Calculated properties

compound	space group	method	shortest Ge–P bond length [angstrom]	shortest Ca–P bond length [angstrom]
CaGeP2	C2/c	r2SCAN	2.30	2.88